Computed values

The band of the twist of SiH2 bonded to Cl and O (one mode per cell) at the reacting site after the step O-SiMe3* + SiH2Cl2 → O-SiH2Cl* + SiMe3Cl (earlier: SiMe3(NMe2) binds at O-H and loses NMe2 as HNMe2) on SiO2(101) (α-cristobalite, 4.9 single silanols/nm²) (cell area 1.6 nm²) was studied in PBEsol (remark: not checked against measurements; the product may have lower forms), where its IR intensity per cell with the field normal to the surface equals 0.7 km/mol.